Simulation summary

| formula | space group | system | method | remark | result |
|---|---|---|---|---|---|
| AgAuAl$_{2}$ | P4mm | - | EAM (force field) | doubtful: it relaxed to a cell whose proportions differ from the given one's by over 8% | ω$_{max}$(Γ) of the simulation cell 234.4 1/cm |
| OsAgO$_{4}$ | I-4 | - | MACE-MPA-0 (machine-learned potential) | doubtful: it relaxed to a cell whose proportions differ from the given one's by over 8% | bulk modulus B 12 GPa |
| B2NP | P-4m2 | - | PBEsol+D4 | - | atomic volume 8.4 Å3/atom |
| ZrSnS$_{2}$Se$_{2}$ | Pm | at 6 gigapascals | rVV10 | without LO-TO splitting | highest optical phonon frequency at Γ 321 1/cm |
| NbRh2 | P63/mmc | - | DFT-HSE06 | - | formation energy -0.62 eV per atom |
| HgZn$_{4}$STe$_{4}$ | I-4 | - | DFT-PBEsol | without LO-TO splitting | highest optical phonon frequency at Γ 283 1/cm |
| Li2Ag2TiSe4 | C222 | - | DFT-r2SCAN | - | mass per unit volume 4.087 g/cm3; mean nearest-neighbor separation 2.515 Å; a 6.016 Å; b-axis length 13.03 Å; c lattice constant 6.151 Å; ⟨d$_{NN}$⟩ (Li site, 18-fold coordination) 3.779 Å |
| Na$_{3}$H$_{2}$F | Immm | - | r2SCAN+SOC | - | formation energy -1.17 eV per atom |
| FeGaGe | F-43m | - | vdW-DF-cx | - | frequency of the lowest Γ-point optical mode (negative values denote imaginary frequencies) 203.4 1/cm |
| Bi$_{2}$O$_{2}$Te | I4/mmm | -1.6% (001) biaxial strain | DFT-r2SCAN | - | frequency of the lowest Γ-point optical mode (negative values denote imaginary frequencies) 42.45 1/cm |
| Lu2Ru3Pt | R-3m | - | DFT-HSE06 | - | atomic volume 17.2 Å3/atom |
| CsMgTlF4 | I4mm | - | PET-MAD-S 1.6 (machine-learned potential) | without LO-TO splitting | highest optical phonon frequency at Γ 482 1/cm |
| Ba$_{2}$CaSe$_{3}$ | P-3m1 | lattice parameters set to Ba$_{2}$CaTe$_{3}$ values | GLLB-SC | - | calculated band-gap energy 4.54 eV |
| Ta3Ru4Cu | Pmmm | +4.5% uniaxial strain along [001], other dimensions held | DFT-HSE06 | without LO-TO splitting | highest optical phonon frequency at Γ 221 1/cm |
| CsMgBeI$_{5}$ | P1 | - | DFT-r2SCAN | without LO-TO splitting | highest optical phonon frequency at Γ 474 1/cm |
| RbSnGaF$_{6}$ | P1 | - | DFT-PBEsol | without LO-TO splitting | highest optical phonon frequency at Γ 530 1/cm |